DFT results

compound & space group & functional & bulk modulus [GPa] & experimental value \\
\hline
orthorhombic InWO4 & No. 65 & r²SCAN & 214 & - \\
trigonal TiCr3Al2C2 & No. 156 & r²SCAN & 154 & - \\
Rh2Ge3 & P63/mmc & r²SCAN & 154 & - \\
monoclinic Ti5TaC5 & No. 12 & r²SCAN & 240 & - \\
CdP2 & Pna21 & r2SCAN+rVV10 & 65 & - \\
trigonal Ba7SrRu16O48 & No. 162 & r²SCAN & 100 & - \\
rhombohedral Ba6SrZr(BO3)6 & No. 148 & r2SCAN+rVV10 & 76 & - \\
hexagonal C6O3N6 & No. 176 & r2SCAN+rVV10 & 9 & - \\
monoclinic YP5 & No. 11 & r²SCAN & 70 & - \\
Fe7Co4Ga & C2/m & r²SCAN & 193 & - \\
Na6Ge2Se7 & C2/c & r2SCAN+rVV10 & 24 & - \\
fergusonite LaNbO4 & C2/c & r²SCAN & 103 & bulk modulus = 111 GPa \\
fcc Cu & - & r2SCAN+D4 & 172 & bulk modulus = 137.8 GPa \\
orthorhombic GeO & No. 19 & r²SCAN & 30 & - \\
ZrMoO4 & I41/amd & r2SCAN+U & 271 & - \\
RuRh2 & Amm2 & r²SCAN & 299 & - \\